We ran r2SCAN-L on a (100)-oriented surface of Al1 Ir1 O4 in Cmmm (9.3 Å thin film) and found that its density of states within about 0.2 eV of the Fermi level is 0.495 states/eV per atom. We ran r2SCAN+D3(BJ)+SOC on C2 Ge3 Sn1 in P3m1 (remark: doubtful: it includes the strain energy of another functional's geometry) and found that its energy of formation is 0.62 eV/atom.